Calculations on tetragonal CrWO₆ [P4/nmm, no. 129] (using the WMoO₆ cell parameters) with PBE (remark: doubtful) yield a density of states within about 0.4 eV of the Fermi level of 0.168 states/eV per atom.

Calculations on MnAlSn [P4/nmm] with PBE yield a net magnetic moment of 0.72 μB/atom.

Calculations on Zn5S3SeTe [Imm2] with r2SCAN yield a volume of 21.8 Å³/atom.

Calculations on trigonal SiSn [P3m1, no. 156] with PBE yield a volume of 27.8 Å³/atom.

With r2SCAN, we obtain for hexagonal HfSrLi₂Ge₂ [P6̄2m, no. 189] (remark: doubtful: it includes the strain energy of another functional's geometry) a formation energy of -0.52 eV/atom.

Calculations on monoclinic Ti₃HfSi₄ [P2₁/m, no. 11] with PW91 yield a density of states within about 0.4 eV of the Fermi level of 0.385 states/eV per atom.

With PW91, we obtain for titanium(IV) oxide-II (under biaxial strain of +1.5% in the (010) plane) a calculated smallest direct gap of 2.449 eV. When unstrained TiO2 (anatase, I41/amd) is measured, the smallest direct gap is 3.5 eV.

Calculations on tetragonal ScGeSe₂I [I4̄m2, no. 119] with RPBE+SOC yield a volume of 32.4 Å³/atom.

Calculations on AsTaO4 [Cmmm] (at 1.5 GPa) with LDA yield a calculated band gap of 0.88 eV.

With HSE06@PBE, we obtain for tetragonal WMoO₆ [P4mm, no. 99] (-2.4% [110] uniaxial strain) (remark: doubtful: the cells may differ in a second way, such as a distortion that only some of them made, so their differences needn't come from the stated change) a calculated band gap of 1.29 eV.

Calculations on purple plague (gold dialuminide) with PBEsol yield a lowest optical phonon at the zone centre (negative if imaginary) of 228.6 cm⁻¹.

Calculations on monoclinic SiCO₄ [P2₁, no. 4] (under biaxial strain of +1.6% in the (010) plane) with PBE0@PBE yield a calculated band gap of 9.26 eV.